Calculated properties

## ordered Mo0.5W0.5C (P-6m2), on the lattice of NbMoC2
HSEsol results
DOS within ~0.2 eV of E_F: 0.141 states/eV per atom
shear modulus (VRH average): 264.8 GPa
E_Hill: 632.5 GPa
elastic tensor component C11: 625.1 GPa
elastic tensor component C12: 196.4 GPa
elastic tensor component C13: 142.2 GPa

## CoFePt (P63/mmc)
PBEsol results
DOS within ~0.2 eV of E_F: 0.517 states/eV per atom
spin polarisation in the vicinity of the Fermi level: -49.20 %
shear modulus (VRH average): 108.1 GPa
E_Hill: 282.1 GPa
elastic tensor component C11: 417.6 GPa
elastic tensor component C12: 163.3 GPa